First-principles data

ZrTiI5Br in Cm was studied in r2SCAN (remark: doubtful: it includes the strain energy of another functional's geometry), where its energy of mixing from Zr2I5Br and Ti2I5Br in the Amm2 structure equals -13.14 meV/atom.